Calculated properties

HfO6SiSn2 (space group No. 146) ((0001) in-plane biaxial strain of -3%) was studied in LDA, where its calculated direct band gap equals 3.254 eV.